Calculated properties

r²SCAN run on ordered Mg0.2Zn0.8Se0.8Te0.2 in R3m, #160 finished: V/N = 24.6 Å³ per atom